Calculated properties

Formula & Space group & System & Functional & Remark & A(⁹¹Zr) principal value (smallest in magnitude) [MHz] & ⁹¹Zr principal hyperfine coupling constant of intermediate magnitude [MHz] & Zirconium-91 principal hyperfine coupling (largest in magnitude) [MHz] \\
\hline
monoclinic ZrO2 & P21/c & vacancy of O next to a vacancy of Zr, charge -1, spin 1/2, on the O site with 3 Zr at a mean 2.09 Å, about C1 symmetry, nucleus: Zr with 7 O at 2.06 to 2.26 Å, 2.22 Å from the atom with the most spin & HSE06 & this charge is never the stable one; the isotropic part is numerically unsure by about 3 MHz; the isotropic part lacks core polarization & 11.8 & 12.1 & 12.8 \\